First-principles data

Within HSE06, Au<sub>Hf</sub> in non-crystalline Hf<sub>33.33</sub>O<sub>66.67</sub> (at.%) (mean over sites) (remark: this method missed its lab check; a learned potential made the glass) is found to have a vertical transition level (-2 → -3) relative to the valence band maximum of 4.45 eV, a vertical trap depth below the conduction band edge for q = -2 → -3 of 1.17 eV, a vertical transition level (-3 → -2) relative to the valence band maximum of 1.30 eV and a vertical trap depth below the conduction band edge for q = -3 → -2 of 4.32 eV.
Ni<sub>i</sub> in non-crystalline Hf<sub>16.67</sub>Si<sub>16.67</sub>O<sub>66.67</sub> (at.%) (mean over sites) was studied in HSE06 (remark: this method missed its lab check; a learned potential made the glass; only 1 of 6 sites gave a value), where its vertical transition level (+2 → +3) relative to the valence band maximum equals -0.74 eV and its vertical trap depth below the conduction band edge for q = +2 → +3 equals 6.62 eV.